At the HSE06 level, interstitial carbon near the 4H-SiC(1-100)/SiO<sub>2</sub> interface (1.0 Å into the amorphous SiO2 from interface 2, bonded to 1 C + 1 O at charge +2, bonded to 1 C + 1 O + 1 Si at charge -2) (remark: one site in one model) shows a total spin magnetisation in charge state +2 of 0.00 μ_B, a shortest bond length of the C atom, to O, charge state +2 of 1.183 Å and an IAO partial charge on C (charge state +2) of 0.52 e.
According to HSE06, a V_O–F complex near the m-HfO<sub>2</sub>(001)/a-SiO<sub>2</sub> interface (distance to interface 1 = 0.2 Å, in m-HfO<sub>2</sub>) (remark: one site in one model; the defect moves or rebonds away from this site) has a total spin magnetisation in charge state 0 of 1 μ_B, a shortest bond length of the F atom, to Hf, charge state 0 of 2.067 Å, an IAO partial charge on F (charge state 0) of -0.47 e and a largest local magnetic moment by Hirshfeld analysis, on Si, charge state 0 of 0.62 μ_B.